We ran PET-OMat-S (machine-learned potential) on CuRuMoNb [F-43m] and found that its bulk modulus is 198 GPa.
We ran MACE-MPA-0 (machine-learned potential) on InYOTe$_{2}$ [P4/nmm] (using the YInOSe$_{2}$ cell parameters) and found that its bulk modulus is 31 GPa.